DFT results

Q: What does r2SCAN+rVV10 give for a surface Si atom (bonded to 3 N, and to Co of the adsorbate; 0.2 Å below the adsorbate-free surface's top heavy atom) beside intact adsorbed dicobalt hexacarbonyl tert-butylacetylene on bare (0001) β-Si3N4 (coverage 0.67 × 10¹⁴ cm⁻²) (remark: the surface is metastable, as it has a lower form; partly dissociated, with a bond stretched by over 18%; at best metastable, as a reacted form is lower; a bond of the surface opens)?
A: The smallest bonded Si–N distance is 1.73 Å, the largest bond length d(Si–N) is 1.80 Å and the Si–Co(ads) bond length is 2.22 Å.